First-principles data

Formula; Symmetry; System; Theory; Electronic DOS in a window of about ±0.4 eV centered on the Fermi energy [states/eV per atom]
RuAlMo4N2; P-6m2; 2 + 2 superlattice; SCAN; 0.631
Pd2NiPtSi2; P21/m; 2 + 2 superlattice; PBEsol; 0.207
FeZr6Se2; P-62m; -; LDA; 0.846
Co3Ru3Al5Ge; Cmm2; 1 + 1 superlattice; r²SCAN; 0.441
AuNiHfSi2; I-4m2; -; r2SCAN-L; 0.347
Nb2C; P-3m1; -; r²SCAN; 0.412
RuPd; P-6m2; 3 + 3 superlattice; LAK; 1.036
CuPtBa2Sb2; P-6m2; -; r²SCAN; 0.410
Zn3Ni; I4/mmm; -; HSE06; 0.217
AuPtAg4; P-3m1; 2 + 2 superlattice; SCAN+rVV10; 0.301
AlPtY2; Amm2; -; HSE12; 0.640
AlAuNiHf; P-3m1; -; r2SCAN-L; 0.448